DFT results

[r2SCAN] diamond cubic silicon (space group Fd-3m, No. 227), C_i–O_i complex, charge +1, Cs symmetry, atom: the defect's C, with 3 Si as neighbours: on-site force constant along the stiffest axis (all other atoms fixed) = 43.2 eV/Å², on-site force constant along the intermediate principal axis (all other atoms fixed) = 21.3 eV/Å², on-site force constant along the softest direction (all other atoms fixed) = 4.41 eV/Å²
[r2SCAN] monoclinic HfO2 (space group P21/c), interstitial N, charge +1, C1 symmetry, atom: the defect's N, with 2 O and 2 Hf as neighbours: on-site force constant along the stiffest axis (all other atoms fixed) = 25.8 eV/Å², on-site force constant along the intermediate principal axis (all other atoms fixed) = 17.2 eV/Å², on-site force constant along the softest direction (all other atoms fixed) = 12.7 eV/Å²
[r2SCAN] alpha-aluminum oxide, C_O–N_O complex, charge -1, C1 symmetry, atom: the defect's C, with 1 N and 4 Al as neighbours: on-site force constant along the stiffest axis (all other atoms fixed) = 36.7 eV/Å², on-site force constant along the intermediate principal axis (all other atoms fixed) = 25.5 eV/Å², on-site force constant along the softest direction (all other atoms fixed) = 10.2 eV/Å²
[r2SCAN] 4H-silicon carbide, Mg_Si–H_i complex, 4H polytype, charge 0, C1 but nearly Cs symmetry, atom: the defect's H, with 1 C and 1 Mg as neighbours (remark: a nearby empty level may soften the modes too much): on-site force constant along the stiffest axis (all other atoms fixed) = 35.7 eV/Å², on-site force constant along the intermediate principal axis (all other atoms fixed) = 4.40 eV/Å², on-site force constant along the softest direction (all other atoms fixed) = 1.58 eV/Å²
[r2SCAN] β-silicon nitride (space group P63/m, No. 176), Ti_Si–H_i complex, charge +1, C1 symmetry, atom: the defect's H, with 1 N and 1 Ti as neighbours: on-site force constant along the stiffest axis (all other atoms fixed) = 21.9 eV/Å², on-site force constant along the intermediate principal axis (all other atoms fixed) = 6.77 eV/Å², on-site force constant along the softest direction (all other atoms fixed) = 5.21 eV/Å², EZP(H) − EZP(D) in the harmonic approximation = 88 meV
[r2SCAN] α-quartz silica (space group P3221, No. 154), O_i–O_i complex, charge 0, C1 symmetry, atom: one of the defect's two O, with 1 O as neighbours: on-site force constant along the stiffest axis (all other atoms fixed) = 78.0 eV/Å², on-site force constant along the intermediate principal axis (all other atoms fixed) = 7.15 eV/Å², on-site force constant along the softest direction (all other atoms fixed) = 0.96 eV/Å²